crystal & space group & functional & magnetic moment [μ_B/atom] \\
\hline
Ir₃Co₄ & P-1 & DFT-r2SCAN & 1.52 \\